## 3C-silicon carbide, Li at an interstitial site (Li_i)
HSE06 results
remark: a lower state may be missing; this method missed its lab check
highest stable charge state: 1 e
lowest stable charge state: 0.00 e

## gas-phase reaction Ge(iPr)Cl3 → GeCl3 + iPr
r²SCAN-D4//PBE0-D3(BJ) results
BDE_298: 276.3 kJ/mol